According to SCAN, SiO₂ in I4₁/amd, #141 (remark: doubtful: it includes the strain energy of another functional's geometry) has an energy difference ΔE with respect to the P1 phase of 139.5 meV per atom.